Computed values

According to DD-r2SCAN, Mg on Si's site next to a vacancy of O in α-quartz SiO2 (space group P3221) (net spin 1 μB at charge +1 and 0 μB at charge 0) (remark: such values missed their lab check) has a vertical optical emission energy, conduction band to defect, charge +1 before capture of 5.73 eV, a vertical photoionisation energy for electron release from charge state 0 of 8.97 eV, a vertical photoluminescence energy for hole capture at charge 0 of 1.61 eV and a vertical absorption energy for exciting a valence band electron to the defect at charge +1 of 4.85 eV.